Q: What does rev-vdW-DF2 give for the point defect Cl(Se) (site 1 of 4) in MoSeTe in Pm (substituted fraction x = 1/8)?
A: The DOS within ~0.4 eV of E_F is 0.345 states/eV per atom.

Task: estimate the PBE result for a neutral Si vacancy in CdSiH6 in R-3 (32-atom cell).
Answer: DOS within ~0.4 eV of E_F 0.139 states/eV per atom

Q: What does PBE give for the point defect Mn(In) in InCu3O2 in R-3m (substituted fraction x = 1/4) (remark: doubtful)?
A: The DOS within ~0.4 eV of E_F is 0.192 states/eV per atom and the electron spin polarization in an energy window around E_F is -57.75 %.

Q: What does revPBE give for Sn substituting for Bi in InBi in P4/nmm (12.5% Sn)?
A: The DOS within ~0.4 eV of E_F is 0.380 states/eV per atom.